Calculated properties

1. YRh on AlGaN2(0001): r2SCAN with HSE06 band edges (remark: this method failed its lab check) electron barrier 1.37 eV, hole barrier 2.82 eV
2. α-Ti3AlC2(0001) grown on cubic PbSe(100): r2SCAN+rVV10 (remark: this method failed a lab check: work of separation) work of separation 3.03 J/m²
3. orthorhombic ScAlN2(010) [wurtzite (10-10)] covered by α-Ti3AlC2(0001): r2SCAN+rVV10 with HSE06 band edges (remark: this method failed a lab check: a barrier's change between two metals on one substrate) electron barrier 1.40 eV, hole barrier 2.81 eV
4. R32 Ni3Se2(10-11) on F-43m AlAs(110): r2SCAN+rVV10 with HSE06 band edges (remark: this method failed a lab check: a barrier's change between two metals on one substrate) electron barrier 0.64 eV, hole barrier 1.34 eV
5. Pt2Si on top of O-terminated diamond(100): r2SCAN with HSE06 band edges (remark: this method failed its lab check) electron barrier 3.60 eV, hole barrier 1.70 eV
6. orthorhombic NaAlF4(010) grown on cubic In2O3(110): r2SCAN+rVV10 work of separation 1.13 J/m², shortest distance across 2.21 Å, interface dipole -1.06 eV
7. NiGe on top of AlSb(001): r2SCAN with HSE06 band edges (remark: this method failed a lab check: a barrier's change between two contacts on one III–V crystal; this method failed a lab check: a barrier's change between two nitrides or other such compounds on Si or Ge) electron barrier 0.98 eV, hole barrier 0.59 eV
8. As_Si at the NiSi2(001)/Si(001) interface, 0.84 × 10¹⁴ atoms per square centimeter: r2SCAN (remark: the Fermi level reaches a band edge; an idealized interface; this method failed its lab check) shift of the electron barrier (doped less clean) -0.22 eV
9. Hg0.125Zn0.875Se0.3125Te0.6875/In0.8125Al0.1875P0.6875Sb0.3125 heterojunction grown on InP(110): HSE06 + spin-orbit coupling hole barrier from the first layer into the second -0.193 eV, theoretical first layer's gap 1.445 eV, theoretical second layer's gap 1.028 eV
10. P-31m CdAs2O6(10-10) on I-43d Bi4Ge3O12(100): r2SCAN+rVV10 with HSE06 band edges valence offset (film less substrate) -1.29 eV
11. cubic V3Sb(110) grown on orthorhombic Sb2Se3(100): r2SCAN+rVV10 (remark: this method failed a lab check: work of separation) work of separation 3.72 J/m²
12. orthorhombic MoO3(100) on top of monoclinic Cu2SiSe3(010): r2SCAN+rVV10 with HSE06 band edges valence offset (film less substrate) -2.49 eV, conduction offset (film less substrate) -0.70 eV
13. Ir(001) on SrO-ended SrTiO3(001) (cubic perovskite structure): r2SCAN+rVV10 (remark: the interface didn't stay intact) spacing 2.26 Å
14. rhombohedral PdCoO2(01-12) grown on orthorhombic SiSe2(010): r2SCAN+rVV10 shortest distance across 2.50 Å, interface dipole 0.84 eV
15. hexagonal NbB2(11-20) grown on orthorhombic Si2N2O(110): r2SCAN+rVV10 shortest distance across 1.58 Å, interface dipole 0.13 eV
16. Ta on top of AlAs(001): r2SCAN with HSE06 band edges (remark: this method failed a lab check: a barrier's change between two contacts on one III–V crystal; this method failed a lab check: a barrier's change between two nitrides or other such compounds on Si or Ge) electron barrier 0.79 eV, hole barrier 1.20 eV
17. orthorhombic PbZrO3(001) covered by cubic Ba3SnO(100): r2SCAN+rVV10 with HSE06 band edges (remark: this method failed a lab check: a barrier's change between two metals on one substrate) electron barrier 0.12 eV, hole barrier 3.41 eV
18. HfMo2 on ZnSe(001): r2SCAN interface energy 0.40 J/m²
19. InGaP (In content 93.75%)/ZnCdSe (Zn content 43.75%) heterojunction grown on InP(110): HSE06 + spin-orbit coupling hole barrier from the first layer into the second 0.419 eV, theoretical first layer's gap 1.351 eV, theoretical second layer's gap 1.684 eV
20. Pa-3 SrN2O6(100) on C2/m HgCdO2(11-1): r2SCAN+rVV10 with HSE06 band edges valence offset (film less substrate) -2.85 eV, conduction offset (film less substrate) 1.08 eV
21. crystalline Ni3Ta electrode on a-ZrO2: r2SCAN with HSE06 band edges (remark: a learned potential made the glass; doubtful) hole barrier 3.845 eV
22. orthorhombic SnS(100) grown on orthorhombic ScAlN2(100) [wurtzite (11-20)]: r2SCAN+rVV10 work of separation 1.23 J/m², shortest distance across 2.21 Å, interface dipole 1.95 eV
23. a-La0.8Mg0.2O1.4 deposited on 4H-SiC: dielectric-dependent PBE0 (remark: a learned potential made the glass) theoretical insulator gap 5.192 eV
24. Ir on top of BeTe(001): r2SCAN interface energy 1.33 J/m²